With LDA, we obtain for PtTe2 (space group P-3m1) a lowest optical phonon frequency at Γ (imaginary shown as negative) of 100.9 cm-1.